DFT results

InGaZnO₄ with an amorphous structure, In atom (with a share of the trapped electrons; neighbours O at 2.16, 2.35, 2.35 and 2.64 Å; nearest metal Ga at 3.28 Å; 3.98 Å from the defect) at interstitial H (charge -1; as a hydroxyl; nearest metals In at 2.4 Å, Zn at 2.5 Å, Ga at 2.6 Å, Zn at 2.9 Å and In at 3.0 Å) by HSE06 on r2SCAN geometries (remark: such values missed their lab check, which had only other elements; a learned potential made the glass; the structure isn't a minimum in HSE06; it may ionize in a larger cell; metals trap two of the electrons, and in HSE06 such forms are almost never as stable as charge +1) → ¹¹⁵In quadrupolar coupling constant C_Q -201 MHz, asymmetry parameter of the nuclear quadrupole interaction 0.52